DFT results

PET-OMat-S (machine-learned potential) gives MgCd3Cu2O6 (P3m1) (+0.8% biaxial strain in the (0001) plane) a strain energy per atom of 0.647 meV per atom and an average of the two in-plane principal stresses (tension taken as positive) of 0.921 GPa. GFN1-xTB (tight binding) predicts that GaAlAs2 (Cm) (+0.8% biaxial strain in the (100) plane) has a strain energy per atom of 1.191 meV per atom and an average of the two in-plane principal stresses (tension taken as positive) of 1.032 GPa. PET-OMAD-S (machine-learned potential) gives Hf3Ti2N5 (R-3m, #166) (biaxially strained by -2.25% in the (0001) plane, cell otherwise fixed) a strain energy per atom of 20.44 meV per atom and an average of the two in-plane principal stresses (tension taken as positive) of -14.50 GPa. SevenNet-0 (machine-learned potential) predicts that HfGeSi2O8 (I-4m2, #119) (biaxially strained by +2% in the (110) plane, cell otherwise fixed) has a strain energy per atom of 11.05 meV per atom and an average of the two in-plane principal stresses (tension taken as positive) of 8.223 GPa. PET-OMat-S (machine-learned potential) predicts that Nb4BPTe2 (P-3m1, #164) (biaxially strained by +1.5% in the (0001) plane, cell otherwise fixed) has a strain energy per atom of 7.726 meV per atom and an average of the two in-plane principal stresses (tension taken as positive) of 4.408 GPa. PET-OMat-S (machine-learned potential) gives ZrTi3Si4 (Cmc21) (+1.5% biaxial strain in the (100) plane) a strain energy per atom of 5.339 meV per atom and an average of the two in-plane principal stresses (tension taken as positive) of 3.585 GPa. PBEsol predicts that Si8CGe7 (C2, #5) (biaxially strained by +0.75% in the (001) plane) has a strain energy per atom of 1.225 meV per atom and an average of the two in-plane principal stresses (tension taken as positive) of 1.375 GPa. PET-MAD-S 1.6+D3(BJ) (machine-learned potential) gives a nanosheet of W2Mo2S5Se3 (+1.2% in-plane uniaxial strain perpendicular to the shortest lattice vector) a strain energy per atom of 1.666 meV per atom and a σ_2D (uniaxial, tensile positive) of 1.472 N/m. PBE gives CsY2CAs (P4mm, #99) (biaxially strained by +1% in the (001) plane, cell otherwise fixed) a strain energy per atom of 1.707 meV per atom and an average of the two in-plane principal stresses (tension taken as positive) of 0.965 GPa. PBE gives LiAg3Cl2Br2 (P4mm, #99) (+1% uniaxial deformation along [100]) a strain energy per atom of 0.164 meV per atom and a tension-positive uniaxial stress of 0.247 GPa. SevenNet-l3i5 (machine-learned potential) predicts that In2Ga2Al3P7 (I-4m2, #119) (-1% uniaxial deformation along [001]) has a strain energy per atom of 0.505 meV per atom and a tension-positive uniaxial stress of -0.705 GPa. r²SCAN+D3(BJ)-ATM predicts that In6PAs5 (P3m1, #156) (biaxially strained by +2.4% in the (0001) plane, cell otherwise fixed) has a strain energy per atom of 13.78 meV per atom and an average of the two in-plane principal stresses (tension taken as positive) of 3.088 GPa. PBEsol predicts that Sn2Ge5Si (P3m1, #156) (biaxially strained by -2.4% in the (0001) plane) (remark: doubtful) has a strain energy per atom of 14.39 meV per atom. PBEsol gives CaCu2O4 (I41/a, #88) (biaxially strained by -4.5% in the (001) plane) a strain energy per atom of 30.93 meV per atom and an average of the two in-plane principal stresses (tension taken as positive) of -10.43 GPa. PBE+D3(BJ) predicts that Cd2Hg2STe3 (Pm, #6) (biaxially strained by -1.2% in the (100) plane) has a strain energy per atom of 1.112 meV per atom and an average of the two in-plane principal stresses (tension taken as positive) of -0.430 GPa. MACE-MPA-0 (machine-learned potential) predicts that ZrV2H4 (I41/a, #88) (biaxially strained by +2.4% in the (110) plane) has a strain energy per atom of 7.958 meV per atom and an average of the two in-plane principal stresses (tension taken as positive) of 6.123 GPa. PET-OMat-S (machine-learned potential) gives YbSi (Cmcm, #63) (biaxially strained by +3% in the (100) plane, cell otherwise fixed) a strain energy per atom of 24.52 meV per atom and an average of the two in-plane principal stresses (tension taken as positive) of 5.916 GPa. MACE-MPA-0 (machine-learned potential) gives theta-CuGa2 (biaxially strained by -0.75% in the (001) plane) a strain energy per atom of 0.580 meV per atom and an average of the two in-plane principal stresses (tension taken as positive) of -0.803 GPa. PET-OMat-S (machine-learned potential) predicts that Ti2TaNbRu4 (P4/mmm, #123) (biaxially strained by +1% in the (001) plane) has a strain energy per atom of 2.520 meV per atom and an average of the two in-plane principal stresses (tension taken as positive) of 2.686 GPa. PET-OMAD-S (machine-learned potential) predicts that TiMo3Ge8 (Pm, #6) (uniaxially strained by -3% along [100], zero transverse strain) has a strain energy per atom of 11.94 meV per atom and a tension-positive uniaxial stress of -8.436 GPa. PBE gives SnGeSe2 (R-3m, #166) (biaxially strained by +1.5% in the (11-20) plane) a strain energy per atom of 3.538 meV per atom and an average of the two in-plane principal stresses (tension taken as positive) of 1.561 GPa. PBEsol predicts that ScInO3 (R32, #155) (+1.6% uniaxial deformation along [11-20]) has a strain energy per atom of 1.818 meV per atom and a tension-positive uniaxial stress of 3.157 GPa. AM05 gives Al2NP (P3m1, #156) (biaxially strained by +1% in the (0001) plane) a strain energy per atom of 2.074 meV per atom and an average of the two in-plane principal stresses (tension taken as positive) of 2.243 GPa. PBEsol gives Co2Cu3 (R-3m, #166) (biaxially strained by -3% in the (0001) plane) (remark: doubtful) a strain energy per atom of 28.93 meV per atom.